Al3NAs2 (I-4m2, #119), uniaxial strain ε = -0.75% along [110] by mBEEF => volume 18 Å3/atom